DFT results

According to ωB97X-D3(BJ), gaseous AlCl3(PMe3)⁻ (doublet, in loosely held pieces, anion of: trichloro(trimethylphosphine)aluminium) (remark: the ion is at best metastable) has a zero-point energy of 3.220 eV.

According to rev-vdW-DF2, SiH2(NHtBu)2 adsorbed on Ru(0001), with a quarter layer of O in hcp hollows (2×2) (coverage 0.57 per nm², reacted: split into SiC8H20N2 (on O and Ru) and 2 × H (on Ru), 2 Si-H bonds opened) (remark: not checked against measurements; other products may be lower) has a reactive adsorption energy from the gas (negative if exothermic) of -3.09 eV.

At the r²SCAN level, Sc-doped polar orthorhombic ZrO$_{2}$ (Pca2₁) with Sc on 6.25% of cation sites and charge-compensating vacancies on 1.56% of O sites (film orientation (111), biaxial strain -2%, one Zr$_{30}$Sc$_{2}$O$_{63}$ SQS, switching path: uniform, via Pbcm, oxygen through the cation planes) (remark: not checked against measurements) shows a switching barrier of 131.7 meV per formula unit, an energy of the reversed state relative to the start, with the dopants left in place of 6.2 meV per formula unit and a spontaneous polarization (half the charge switched along c) of 66.6 μC/cm².

According to RPBE//rev-vdW-DF2, the reaction Mo((CH3)3CN)2* → Mo((CH3)3CN)* + (CH3)3CN* on Si-terminated hexagonal MoSi2(10-11) has an activation barrier from the adsorbed reactant of 0.38 eV.